Computed values

crystal	symmetry	method	universal anisotropy index
V12Si3As	Pmmm, orthorhombic	DFT-r2SCAN	0.06
YAu8Al2	C2/m, monoclinic	DFT-r2SCAN	5.5
NiBi3	Pnma, orthorhombic	r2SCAN+rVV10	0.25
GeSbTe3	R3m, rhombohedral	r2SCAN+rVV10	0.95
TaV6Mo2	C2/m, monoclinic	DFT-r2SCAN	1.3
ordered MnAs0.25P0.75	Pmm2, orthorhombic	DFT-r2SCAN	0.33
PdTe4	Pmna, orthorhombic	r2SCAN+rVV10	8.5
V4InC2S	P-6m2, hexagonal	DFT-r2SCAN	0.17
LaNiCuSn2	P4/nmm, tetragonal	DFT-r2SCAN	0.68
TbIr4B4	P4_2/n, tetragonal	DFT-r2SCAN	3.3
LaPd2SnSb	P4/nmm, tetragonal	DFT-r2SCAN	0.27
VMnIrZn	F-43m, cubic	DFT-r2SCAN	14
Ta2Ru	I4/mmm	DFT-r2SCAN	0.48
Ti3InN	Cmmm	DFT-r2SCAN	0.49
CaPdPb	P-62m	DFT-r2SCAN	1.1
Ba8Pd2Pt	C2/m, monoclinic	DFT-r2SCAN	4.1